{"compound": "gaseous Ni(NH2NH)(EtCp)", "method": "PW6B95-D3(BJ)//ωB97X-D3(BJ)", "triplet energy relative to the singlet state [kJ mol⁻¹]": 17.4}